{"compound": "F8 In1 Pd2", "space_group": "C2/m", "system": "-0.5% uniaxial strain along [010]", "method": "optB88-vdW", "computed Eg [eV]": 0.00}
{"compound": "Nb4 Ta3", "space_group": "I4/mmm", "system": "-2.4% biaxial strain in the (001) plane", "method": "WC", "density of states within about 0.2 eV of the Fermi energy [states/eV per atom]": 1.458, "energy difference ΔE with respect to the unstrained lattice [meV atom⁻¹]": 16.01, "average of the two in-plane principal stresses (tension taken as positive) [GPa]": -6.895}
{"compound": "Au2 Ca1 Ge2", "space_group": "I4/mmm", "system": "on the lattice of CaPd2Ge2", "method": "PBEsol", "c-axis resistivity–mean free path product [10⁻¹⁶ Ω m²]": 11.32}
{"compound": "InGa2AlSbP3", "space_group": "Pm", "method": "GFN1-xTB (tight binding)", "polycrystalline shear wave velocity [km s⁻¹]": 2.623, "Debye temperature from elastic constants [K]": 303.6}
{"compound": "MgSbTe2Br", "space_group": "C2/m", "system": "on the lattice of MgSbSe2Br", "method": "HSE06", "computed Eg^dir [eV]": 1.673}
{"compound": "1:2 ordered perovskite Ba3CaTa2O9", "system": "+3% shear strain between [1-100] and [11-20]", "method": "DSH", "computed Eg [eV]": 6.10}
{"compound": "Cu2 Lu1 O2 Sc1 Te2", "space_group": "P4mm", "method": "r2SCAN", "computed Eg [eV]": 0.74}
{"compound": "Hf1 Ir1 Si2", "space_group": "Pmn2_1", "method": "TM", "average volume per atom [Å^3/atom]": 14.9}
{"compound": "β-Al2TiO5", "system": "-1% uniaxial strain along [001]", "method": "r2SCAN", "average volume per atom [Å^3/atom]": 10.1}
{"compound": "Ba1 Ca1 O8 S2", "space_group": "R-3", "method": "SCAN+rVV10", "formation energy per atom [eV atom⁻¹]": -2.54}
{"compound": "Ba1 F6 Fe1 In1", "space_group": "P3m1", "method": "SevenNet-0 (machine-learned potential)", "lowest Γ-point phonon frequency excluding acoustic modes (imaginary reported as negative) [cm-1]": -39.65}
{"compound": "Zn6Te5O", "space_group": "P31m", "method": "r2SCAN", "Tr(κL)/3 at 300 K [W/(m K)]": 5.640, "lattice contribution to the thermal conductivity normal to the c axis at 300 K [W/(m K)]": 5.489, "κL,c(300 K) [W/(m K)]": 5.944, "κl,avg (300 K, no isotope scattering) [W/(m K)]": 5.776}
{"compound": "Ba3 La2 O9 Y2", "space_group": "R3", "method": "MACE-MPA-0 (machine-learned potential)", "bulk modulus B0 [GPa]": 92}
{"compound": "Al2 In2 N3 P1", "space_group": "Cm", "method": "AM05", "average volume per atom [Å^3/atom]": 15.1}
{"compound": "Ga2 O4 Sr1", "space_group": "P2_1", "lab value": "Ga2 O4 Sr1 (phase not stated): optical gap = 4.7 eV (optical absorption)", "method": "DSH", "computed Eg [eV]": 6.70}
{"compound": "Ta2WB6", "space_group": "R-3m", "method": "HISS", "average volume per atom [Å^3/atom]": 8.9}
{"compound": "In1 N4 Sc1 Y2", "space_group": "Cm", "method": "LDA", "directionally averaged hole effective mass (harmonic mean) [m_e]": 0.577}
{"compound": "Cl6 Na1 Rb1 Te1", "space_group": "P312", "method": "PBEsol", "formation energy per atom [eV atom⁻¹]": -1.25}
{"compound": "Cd1 Mg1 Pt2", "space_group": "I4/mmm", "method": "vdW-DF3-opt1", "average volume per atom [Å^3/atom]": 16.2}
{"compound": "Al1 Ga2 P1 Sb2", "space_group": "P3m1", "system": "-1% biaxial strain in the (10-10) plane", "method": "HISS", "remark": "doubtful", "computed Eg^dir [eV]": 0.396}
{"compound": "MgZn3Se3Te", "space_group": "Amm2", "system": "-3% biaxial strain in the (001) plane", "method": "PBEsol+D3(BJ)", "computed Eg [eV]": 1.01}
{"compound": "TaPd2In", "space_group": "P4/mmm", "method": "MACE-MPA-0 (machine-learned potential)", "remark": "without LO-TO splitting", "highest phonon wavenumber at q = 0 (without LO–TO splitting) [cm-1]": 158}
{"compound": "Cl6 Cs1 Sb1", "space_group": "R-3", "method": "PBEsol+D3(BJ)", "average volume per atom [Å^3/atom]": 27.2}
{"compound": "K1 O1 Sb1 Sr2", "space_group": "P4/mmm", "method": "r2SCAN", "directionally averaged hole effective mass (harmonic mean) [m_e]": 0.294}
{"compound": "Ga1 Nb1 Sc1", "space_group": "P4/nmm", "method": "r2SCAN", "crystal density [g/cm3]": 5.935, "average nearest-neighbor distance ⟨dNN⟩ [Å]": 2.806, "a [Å]": 3.918, "length of lattice vector c [Å]": 7.568, "average distance from the Ga site to its 9 nearest neighbors [Å]": 2.836}
{"compound": "N1 Se1 Ti1 Zr1", "space_group": "R3m", "method": "r2SCAN", "formation energy per atom [eV atom⁻¹]": -1.55}
{"compound": "As1 Ba2", "space_group": "I4/mmm", "system": "+3% biaxial strain in the (100) plane", "method": "LDA", "density of states within about 0.2 eV of the Fermi energy [states/eV per atom]": 0.652}
{"compound": "F6 Ga1 Nb1", "space_group": "Fm-3m", "method": "r2SCAN", "computed Eg [eV]": 3.36}
{"compound": "As2 Ca1 Zn2", "space_group": "P-3m1", "method": "PBEsol", "me* [m_e]": 0.19}
{"compound": "Pb2 Pt1 S6", "space_group": "C2/m", "method": "rVV10", "crystal density [g/cm3]": 6.646, "average nearest-neighbor distance ⟨dNN⟩ [Å]": 2.577, "a [Å]": 12.31, "unit cell dimension b [Å]": 3.848, "length of lattice vector c [Å]": 8.484, "β (conventional cell) [°]": 94.44}
{"compound": "Mo1 Ru2 Si1", "space_group": "P4/mmm", "method": "r2SCAN", "C13 [GPa]": 223.8, "C33 [GPa]": 429.6, "C44 [GPa]": 163.5, "VRH Poisson's ratio": 0.283, "longitudinal sound speed in the polycrystalline material [km s⁻¹]": 7.015, "polycrystalline shear wave velocity [km s⁻¹]": 3.858}
{"compound": "B-Ta2O5", "space_group": "C2/c", "system": "at 6 GPa", "method": "r2SCAN", "remark": "without LO-TO splitting", "highest phonon wavenumber at q = 0 (without LO–TO splitting) [cm-1]": 972}